DFT results

At the DFT-HSE06 level, KLa₂RbS₄ (space group C2/m, No. 12) (constrained to the RbKHo₂S₄ lattice) shows a calculated min. direct gap of 3.290 eV.